According to r²SCAN+U, Fe9Ti7O24 [P1] (remark: the magnetic order is undecided) has a largest atomic moment of 3.93 μB, a magnetisation of 0.77 T and a lead of parallel spins over the best other order of -32 meV per magnetic atom.
According to r²SCAN+U, MoO(PO4) [Cc] has a largest atomic moment of 0.43 μB, a magnetisation of 0.00 T and a lead of parallel spins over the best other order of -6 meV per magnetic atom.
According to HSE06, monoclinic Fe4O16Rh3SbZn4 [C2/m] has a largest atomic moment of 4.05 μB, a magnetisation of 0.00 T and a lead of parallel spins over the best other order of -7 meV per magnetic atom.
According to r²SCAN+rVV10, 4Hb-tantalum(IV) sulfide (remark: the magnetic order is undecided) has a largest atomic moment of 0.26 μB, a magnetisation of 0.00 T and a size of the spin polarisation at Fermi level of 0.00 %.
At the r²SCAN level, orthorhombic Fe6Ga6Mn [Immm] shows a largest atomic moment of 3.86 μB, a magnetisation of 1.11 T, a size of the spin polarisation at Fermi level of 37 % and a lead of parallel spins over the best other order of 54 meV per magnetic atom.
According to r²SCAN+U, LiVSi2O6 [P21/c] has a largest atomic moment of 1.50 μB, a magnetisation of 0.00 T and a lead of parallel spins over the best other order of -16 meV per magnetic atom.
At the r²SCAN level, monoclinic Ge24NiSc4V23 [C2] shows a largest atomic moment of 0.65 μB, a magnetisation of 0.00 T and a size of the spin polarisation at Fermi level of 4 %.
At the r²SCAN level, hexagonal AuCa6In2 [P-62m] shows a largest atomic moment of 0.15 μB, a magnetisation of 0.07 T and a size of the spin polarisation at Fermi level of 23 %.